First-principles data

An O atom (neighbours Zn at 1.96 Å (which has 4 O), Zn at 1.97 Å (4 O), Zn at 2.02 Å (4 O), Zn at 2.07 Å (4 O)) in amorphous oxide of Ga and Zn in the atomic ratio 1:5 (defect-free quenched configuration #4) was studied in HSE06 ΔSCF on r2SCAN geometries (remark: not checked against measurements; a learned potential made the glass), where its core-level O 1s binding-energy shift (relative to its element's mean in the defect-free film) equals -0.07 eV.